DFT results

When the strontium bismuth oxide Sr5Bi3O12 (P-1, no. 2) is calculated with r2SCAN meta-GGA, the net spin moment is 0.00 Bohr magnetons per atom. We ran r2SCAN meta-GGA on the hafnium beryllium arsenide Hf2BeAs2 (P63/mmc, no. 194) and found that its net spin moment is 0.00 Bohr magnetons per atom. We ran r2SCAN meta-GGA on Tc4Os2CN (P-6m2, no. 187) and found that its net spin moment is 0.00 Bohr magnetons per atom. When SrSnSeS2 (Pnma, no. 62) is calculated with HSE06+D3, the net spin moment is 0.00 Bohr magnetons per atom.